Task: estimate the r²SCAN result for perovskite lanthanum rhodate.
Answer: r2SCAN band gap without spin-orbit coupling 0.84 eV
In the lab, it shows a band gap of 1.6 eV (perovskite, approximate value).

Q: What does r²SCAN give for La12ZnSn3 (P4/mmm, #123)?
A: The shear elastic modulus is 20.7 GPa, the elastic modulus is 53.1 GPa, the Poisson's ratio σ is 0.28, the mass per unit volume is 6.82 g cm⁻³, the bulk modulus B is 40.8 GPa and the universal anisotropy factor AU is 0.29.

Task: estimate the r2SCAN+rVV10 result for K2BiInS4 (P2/m, #10).
Answer: electron band mass 0.32 m_e

Task: estimate the r²SCAN result for Ba3Co4Ge4 (I-43m, #217).
Answer: E_form -0.2 eV/atom

Task: estimate the r²SCAN result for Cu2Zn5Ga12 (C2/m).
Answer: theoretical bandgap energy 0.0 eV

Task: estimate the r2SCAN with spin–orbit coupling result for ordered K0.5Na0.5GaBr4 (R-3, #148).
Answer: SOC-induced valence-band spin splitting 0.00 meV, valence-band spin-splitting strength αv 0.00 eV Å, spin splitting of the conduction band 0.00 meV and spin-splitting parameter α of the conduction band 0.00 eV Å

Task: estimate the r²SCAN result for LiIrPt2 (Cmmm).
Answer: theoretical bandgap energy 0.0 eV

Task: estimate the r²SCAN result for YMg2Ge (P4/mmm, #123).
Answer: principal component of the electric field gradient at the germanium site 12.6 ×10²¹ V/m², asymmetry parameter of the electric field gradient at Ge 0.00, magnitude of the Ge quadrupole coupling constant 59.6 MHz and highest NQR transition frequency for Ge 9.93 MHz